C22H28Ag2N4O10S2 (space group P-1, #2) | r²SCAN+rVV10 | E_form: -0.35 eV per atom
ScFe4Ru (space group F-43m, #216) | r2SCAN meta-GGA | E_form: -0.10 eV per atom
Sr2FeRuO6 (space group C2/m) | r²SCAN+U | E_form: -2.29 eV per atom
Na2BaBiH (space group P4/mmm, #123) | r²SCAN+rVV10 | E_form: -0.64 eV per atom
Zr3Pd4Cu2 (space group C2/m, #12) | r2SCAN meta-GGA | E_form: -0.58 eV per atom
Na2BaRuF8 (space group P2/m) | r2SCAN meta-GGA | E_form: -2.87 eV per atom
AuGa5 (space group C2/m) | r2SCAN meta-GGA | E_form: 0.00 eV per atom
Y5Au2In (space group I4/mcm, #140) | r2SCAN meta-GGA | E_form: -0.68 eV per atom
MoIr3Al2 (space group P4/mmm, #123) | r2SCAN meta-GGA | E_form: -0.78 eV per atom
CsRb2F3 (space group Immm) | r2SCAN meta-GGA | E_form: -2.86 eV per atom
Y2NiSe (space group Cmcm, #63) | r2SCAN meta-GGA | E_form: -1.18 eV per atom
Ba3GaSn2O9 (space group P-3m1) | r2SCAN meta-GGA | E_form: -2.35 eV per atom